LDA gives polar o-HfO₂ with 6.25% of the cations replaced by Gd and 1.56% of the O sites left vacant as compensation (film orientation (111), +2% biaxial strain, single quasi-random Hf₃₀Gd₂O₆₃ supercell, lowest unconstrained path located for switching 32 formula units) (remark: not checked against measurements) a switching barrier Eb of 29.6 meV per formula unit.
HSE06 ΔSCF on r²SCAN+rVV10 geometries predicts that a Cl atom (bonded to Al of the surface) of reacted SiH2Cl2 (split into ClH2Si (on O) and Cl (on Al)) on bare amorphous Al2O3 (coverage 0.90 per nm²) (remark: its lab check passed, but had no case like this; one small patch, and a learned potential made the glass; other products may be lower) has a Cl 2p3/2 core ionization energy (relative to the vacuum level of the surface with no adsorbate, calibrated using one experimental peak) of 204.33 eV.
PBEsol predicts that the band of the O-H stretch of hydrogen-bonded OH bonded to Si (the 2nd highest in wavenumber of 3 such; one mode per cell) at the reacting site after the step O-H* + SiMe3(NEt2) → O-SiMe2(NEt2)* + CH4 on amorphous SiO₂ surface carrying 4.1 × 10¹⁴ OH/cm² (cell covering 1.5 square nanometres) (remark: not checked against measurements; one small patch, and a learned potential made the glass; the product may have lower forms; rough, from few k-points) has a sum of the two in-plane components of the infrared intensity per cell of 2700 km/mol.
LC-ωPBE-D3(BJ)/SMD//B3LYP-D4 gives HO₂⁻ cleavage of the Si–N bond in Si(NHSiH₃)₃–NH₂ (Si3N4 cluster model) in aqueous solution, without O–O bond scission (3 added explicit waters, c(etchant) = 1 mol/L, along the associative path) (remark: this method missed its lab check; ωB97M-V's Si-N barriers are far below those from measured etch rates) a Gibbs free energy barrier at 25 °C (largest rise from the reactants or any preceding minimum) of 44.6 kJ/mol and a base-10 logarithm of the per-bond Eyring rate in s⁻¹ at 25 °C and an etchant concentration of 1 mol L⁻¹ of 5.0.
LAK on r²SCAN geometries gives a Zn atom (bonded to 4 O; 3.66 Å from the defect) at an O vacancy holding one H (charge +1; as H on metal; the missing O was bonded to 3 In and 1 Zn; nearest metals Zn at 2.0 Å, In at 2.3 Å, In at 2.4 Å, In at 2.8 Å and In at 2.8 Å) in amorphous 5:1:6 indium-gallium-zinc oxide (remark: such values missed their lab check; a learned potential made the glass; the sign means little, as η is near 1) a ⁶⁷Zn quadrupole coupling constant (C_Q) of -17.6 MHz.
HSE06//r²SCAN+rVV10 gives GaN(101̄0) bearing one F on each top Ga and one H on each top N, with 1.0 × 10¹⁴ N cm⁻² replaced by 3 F each (simulation cell with a 0.99 nm² cross-section parallel to the surface) (remark: a rebuilt layer, which a real surface needn't reach) an E_vac(modified) − E_vac(unmodified), each relative to the potential deep in the slab of 0.33 eV.
HSE06 gives C on Ge's site next to interstitial F in diamond-cubic Ge (Fd-3m) (at the measured lattice, charge -1, C2v symmetry, local vibrational mode: the 3rd highest of 3) (remark: the cell may be too small) an ω_harm (64-site cell, 1 k-point) of 493 cm^-1.
harmonic transition-state theory on RPBE//rev-vdW-DF2 predicts that I transfer to the surface (SiH₂I₂* → SiH₂I* + I*) on the Si-terminated Mo₃Si(110) slab with a preadsorbed Cl layer of 8.9 atoms nm⁻² (1.35 nm² of surface per periodic cell) (remark: the layer rearranges into a higher form than its reference, and a lower one may exist) has a log10 kb (s⁻¹ per site, unit coverages) at 300 °C of 1.8 and a common logarithm of the reaction probability per surface collision from the gas phase at 300 °C, layer blocking not included of -45.4.
LC-ωPBE-D3(BJ)/SMD//B3LYP-D4 gives the aqueous oxidation of the Si-Si bond of SiH-Si under the dimer of a nine-atom cage cut from Si(100) and capped with H (a cluster model of silicon) by peracetic acid (3 more waters included explicitly, 1 mol dm⁻³ etchant, oxidation proceeds stepwise) (remark: this method missed its lab check) a Gibbs free energy of the reactant complex relative to the separated reactants at 25 °C of 18.2 kJ/mol, a free energy of the intermediate before bond cleavage with respect to the isolated reactants at 25 °C of 90.6 kJ/mol, a Gibbs energy at 25 °C of the 2nd TS (forming bond Si–O, breaking bonds Si–Si and O–O) minus that of the separated reactants of 128.9 kJ/mol and a free energy of the product complex with respect to the isolated reactants at 25 °C of -450.0 kJ/mol.
r²SCAN gives the (S_O–V_Zn) defect complex in wurtzite zinc oxide (charge 0, Cs symmetry, local vibrational mode: the 3rd highest of 4 found about its light atoms, in a phonon gap) a normalized kinetic energy distribution (KED) weight in the mode for a neighboring O atom 1.75 Å away from the defect's S of 0.56, a fractional contribution of the defect's sulfur atom to the kinetic energy of the mode of 0.31, a fractional contribution to the mode kinetic energy from a Zn neighbour 2.35 Å away from the S of the defect of 0.02 and a vibration angle of the defect's S atom with respect to the c-axis of 89 deg.
HSE06 predicts that a Si vacancy near the interface of Si2N2O on Si(001) (2.3 Å into the Si from interface 1, at a site bonded to 4 Si) (remark: one site in one model; a nearby site is lower; a lower state of another sort isn't counted; includes a wider rearrangement of the stack; this method missed its lab check) has an effective electron correlation energy, U_eff, of the defect in charge state 0 of 1.00 eV.
HSE06 predicts that the (C_B–Si_B) defect complex in hexagonal boron nitride (at the measured lattice, charge +1, C1 symmetry, atom: the defect's C, with 3 N as neighbours) has an Einstein frequency along the stiffest axis (all other atoms fixed) of 1269 cm^-1.
transition-state theory on r²SCAN+rVV10 predicts that the reaction Nb-O + HF → Nb-F + H-O of one molecule with one Nb-O bond in Nb₂O₅ with an amorphous structure (attack at the Nb of one NbO6 unit, 1.9 Å bond taken as typical, leaving O shared by 3 Nb at 106° and 131° to this bond) (remark: not checked against measurements; a learned potential made the glass; other bonds change too; may be several orders of magnitude too high; the search is unsure in glasses with a metal; the attacked bond doesn't fully break; no tunnelling or back reaction) has a base-10 logarithm of the per-bond reaction rate in s⁻¹ under equilibrium with the gas phase (p = 1 bar, T = 25 °C) of 2.9.
HSE06 ΔSCF gives an O atom (bonded to 3 Al at 1.78 to 2.06 Å; 2.2 Å from the defect's centre; 5.4 Å into the amorphous Al2O3 from the other interface) at interstitial H (charge +1; 4.2 Å into the amorphous Al2O3 from the interface) in a stack of amorphous Al2O3 on bixbyite In2O3(001) (remark: atoms' shifts narrowly missed their lab check; one small model of the interface; includes a wider rearrangement of the stack) a ΔEB(O 1s) relative to the same atom in the defect-free system of 0.78 eV.
LC-ωPBE gives Si dangling bond back-bonded to two Si and one O near the Al₂O₃/Si(001) interface (0.6 Å into the Si from interface 2, the lower (001) face of Si against Al2O3, total charge 0, reaction: Si• + HCl → Si-Cl + H) (remark: one path at one site in one model; the released atom ends up bonded, not free; an end point may not be fully relaxed; more than one step, with one saddle converged; not checked against measurements) an ETS − EIS of 0.03 eV and an activation energy for the reverse reaction, Ea,r of 1.40 eV.
r²SCAN gives an O atom (bonded to 2 In and 1 Zn; to 2 In and 2 Zn without the defect; 3.21 Å from the defect) at an O vacancy holding two H (charge +2; as one H on metal and a hydroxyl; the missing O was bonded to 2 In and 1 Zn; nearest metals Zn at 1.8 Å, In at 2.2 Å, In at 2.5 Å, In at 3.4 Å and In at 3.4 Å) in indium zinc oxide (amorphous, 5 In per 1 Zn) (remark: such values missed their lab check; a learned potential made the glass) a C_Q(¹⁷O) of -2.97 MHz and a quadrupolar asymmetry parameter ηQ of 0.71.
harmonic transition-state theory on RPBE//rev-vdW-DF2 predicts that the reaction Rh(MeCp)* + O* → Rh(cyclo[C(CH2)CHCHCHCH])* + OH* on Rh(100) (remark: an adsorbate's ring lies on the surface, and has nearly left its metal; the barrier may be far too high, as the path may not begin at the reactant's lowest pose) has a log10 kb (s⁻¹ per site, unit coverages) at 300 °C of 0.5.
r²SCAN with a full core hole gives an O atom (neighbours Ga at 1.85 Å (which has 4 O), Ga at 1.96 Å (5 O), In at 2.13 Å (5 O)) in indium gallium oxide (amorphous, 1 In per 5 Ga) (defect-free, melt-quenched sample 2, broadened by 1 eV, energy scale aligned to the experimental peak of ZnO) (remark: not checked against measurements; a learned potential made the glass) a X-ray absorption cross-section σ at O K-edge peak 1 of 3 of 1.39 Mb, a X-ray absorption cross-section σ at the 2nd of 3 O K-edge peaks of 0.67 Mb and a σ_abs at the 3rd of 3 O K-edge peaks of 0.75 Mb.
DD-PBE0 on HSE06 geometries predicts that the (Ca_Ga–Liᵢ) defect complex in monoclinic gallium(III) oxide (charge +1, spin 1/2, on the Ga site with 6 O at a mean 2.00 Å, about C1 symmetry, nucleus: Li with 4 O at 1.74 to 2.26 Å and 3 Ga at 2.34 to 2.54 Å, part of the defect, 5.21 Å from the atom with the most spin) has a contact hyperfine coupling to the lithium-7 nucleus of 0.00 MHz, a lithium-7 axial hyperfine parameter (A∥ − a_iso)/2 of 0.19 MHz, a ⁷Li quadrupole coupling constant (QCC) of -0.45 MHz and a net unpaired spin inside the atomic Voronoi polyhedron of 0.000 electrons.
r²SCAN predicts that an In atom (neighbours O at 2.04, 2.08, 2.18, 2.24, 2.27 and 2.53 Å; nearest metal In at 3.12 Å) in amorphous 10:1:1 indium-gallium-zinc oxide (undefected host, quenched structure no. 5) (remark: not checked against measurements; a learned potential made the glass) has an In 1s binding energy shift without final-state effects, relative to the In average in the defect-free film of -0.25 eV.
r²SCAN+rVV10 gives a ferroelectric Pca2_1 Hf₀.₅Zr₀.₅O₂(001) film sandwiched between W(110) electrodes under short-circuit conditions (8 cation planes thick, ordered alloy, bcc W strained to fit the film, abrupt single-domain model, polarization counted from cubic fluorite, with 1/2 O removed and 1/2 N added for each outermost cation at its top interface, at the bottom electrode) (remark: this method missed its lab check; includes any change in the interface's bonding) an electron barrier change ΔΦn upon polarization switching (away from the electrode minus toward it) of -0.56 eV and an effective screening length of the metal–ferroelectric interface of -0.045 Å.
HSE06 on r²SCAN geometries gives an O atom (neighbours Ga at 1.81 Å (which has 4 O), Ga at 1.85 Å (3 O), Zn at 1.99 Å (4 O); 3.6 Å from the defect) at an O vacancy holding one H (charge 0; as H on metal; the missing O was bonded to 2 Ga and 1 Zn; nearest metals Ga at 1.7 Å, Ga at 1.9 Å, Zn at 2.0 Å, Zn at 3.1 Å and Ga at 3.3 Å) in amorphous Ga-Zn oxide (Ga:Zn = 2:1) (remark: not checked against measurements; a learned potential made the glass; it may ionize in a larger cell; this form is never the stable one in HSE06) a Fermi contact coupling A_iso of ¹⁷O of -106 MHz, a principal ¹⁷O hyperfine coupling constant of smallest magnitude of -98.0 MHz, a ¹⁷O hyperfine coupling Ayy (intermediate-magnitude principal value) of -98.0 MHz and a ¹⁷O hyperfine coupling Azz (largest-magnitude principal value) of -121 MHz.
PBEsol on r²SCAN geometries predicts that an excess In atom in non-crystalline Ta₄N (geometry-optimized from the largest cavities, site average) (remark: not checked against measurements; a learned potential made the glass) has an E_sol (ref. bulk In) of 0.60 eV.
HSE06 ΔSCF on r²SCAN+rVV10 geometries predicts that a surface Al atom (bonded to F and 3 N; 1.7 Å below the adsorbate-free surface's top heavy atom; one of 2 alike) beside intact adsorbed WF6 on AlN(0001) with 3/4 ML of F (1 ML = one per top-layer Al atom) (1.00 nm⁻² coverage) (remark: its lab check passed, but had no case like this; the slab has an unscreened polarization field; the slab's own field lowers the top's lines by roughly 0.55 eV against the substrate's; a bond of the surface opens) has an Al 2p3/2 binding energy shift relative to the substrate peak of -0.33 eV.
binary-encounter-Bethe (BEB) theory on Hartree-Fock orbitals with an ωB97M-V threshold predicts that gaseous CH2=CF (name: 1-fluorovinyl radical) (remark: not checked against measurements; its ionization threshold is unsure) has a k_ion (Maxwellian electrons, kBT = 2 eV) of 9e-17 m³/s and a k_ion (Maxwellian electrons, kBT = 3 eV) of 7.7e-16 m³/s.
r²SCAN+rVV10 gives Zr-alloyed PbTiO₃ perovskite with 4 Zr on the Ti sublattice per 8 formula units (monoclinic Cc, single special quasirandom structure at zero stress, pseudocubic axes a ≤ b ≤ c) (remark: this method missed its lab check; the cell is polar, so this may be a frozen ferroelectric's response) a soft-mode wavenumber along a of 45 cm^-1, a frequency of the soft mode polarized along b of 76 cm^-1, a soft-mode frequency along the c axis of 76 cm^-1, a soft-mode dielectric strength normalised to the sum over all polar phonons (E ∥ a) of 0.28, a ratio of the soft-mode dielectric strength to the ionic permittivity along b of 0.32 and a soft-mode share of the c-axis lattice permittivity of 0.32.
r²SCAN predicts that an O atom (bonded to 4 In; 3.67 Å from the defect) at an O vacancy with one H 4.1 Å away (charge -1; as H on metal; the missing O was bonded to 2 Ga and 1 Zn; the metals nearest to the vacant site are In at 2.0 Å, In at 2.1 Å, In at 2.4 Å, Ga at 2.8 Å and Ga at 3.5 Å) in glassy InGaZnO₄ (remark: not checked against measurements; a learned potential made the glass; it may ionize in a larger cell; metals trap two of the electrons, and in HSE06 such forms are almost never as stable as charge +1; without the cell's charged background, about 0.2 eV higher per unit of positive charge; with the core hole its sign may differ) has an O 1s binding energy shift without final-state effects, relative to the O average in the defect-free film of 0.14 eV and an O 1s binding energy shift without final-state effects, relative to the same atom in the absence of the defect of 0.13 eV.
harmonic transition-state theory on rev-vdW-DF2 gives the reaction HCOOH* → CHOH* + O* on Mo(110) precovered with 2.7 CH2CHCH2 per nm² (1.12 nm² cell) (remark: this method missed its lab check on clean surfaces' barriers) a 200 °C forward rate constant, log10(k/s⁻¹) of 8.8, a 300 °C forward rate constant, log10(k/s⁻¹) of 9.6 and a 400 °C forward rate constant, log10(k/s⁻¹) of 10.1.
TASK on r²SCAN geometries predicts that F-43m InP containing 6.1×10²⁰ cm⁻³ of Mn_In defects (3.12% of In sites) (dopants neutral and periodically arranged, cell fixed at undoped r2SCAN+rVV10, Wyckoff site symmetry -43m, no SOC) (remark: the same calculation in HSE06 missed its lab check) has a theoretical change in the gap between the host-like VBM and CBM on doping of -0.015 eV.
r²SCAN predicts that an O atom (bonded to 1 In and 2 Ga; 2.85 Å from the defect) at interstitial H (charge -1; as a hydroxyl; nearest metals Ga at 2.4 Å, Zn at 2.5 Å, Ga at 2.8 Å, In at 2.8 Å and Zn at 3.0 Å) in amorphous 1:4:1 indium-gallium-zinc oxide (remark: not checked against measurements; a learned potential made the glass; metals trap two of the electrons, and in HSE06 such forms are almost never as stable as charge +1; without the cell's charged background, about 0.2 eV higher per unit of positive charge; with the core hole its sign may differ) has an O 1s binding energy shift without final-state effects, relative to the O average in the defect-free film of -0.38 eV and an O 1s binding energy shift without final-state effects, relative to the same atom in the absence of the defect of 0.05 eV.
r²SCAN + one-dimensional multiphonon theory with HSE06 coupling gives the (Si_C–V_C) defect complex in 4H-silicon carbide (No. 186) (one C(h) and one C(k) site, total magnetic moment 1 μB in charge state +1 and 0 μB in charge state 0, metastable configuration for charge +1) (remark: other routes probably dominate; such values missed their lab check badly, and real capture can be far faster) a direct MPE electron capture cross section at room temperature (initial charge +1) of 1.2e-18 cm².
harmonic transition-state theory on RPBE//rev-vdW-DF2 gives the reaction Co(tmeda)Cl2* → Co(CH3N(CH3)CH2CHN(CH3)CH3)Cl2* + H* on Si-terminated CoSi2(111) precovered with 8.1 H per nm² (1.49 nm² cell, tmeda: tetramethylethylenediamine) (remark: an adsorbed state may be short-lived; it may split as it lands; the layer has a lower arrangement that the search missed; the barrier may be too low, as DFT didn't follow the whole path; may be too fast, as any rise to the separated fragments isn't counted) a 200 °C forward rate constant, log10(k/s⁻¹) of -1.0, a 300 °C forward rate constant, log10(k/s⁻¹) of 1.7 and a 400 °C forward rate constant, log10(k/s⁻¹) of 3.6.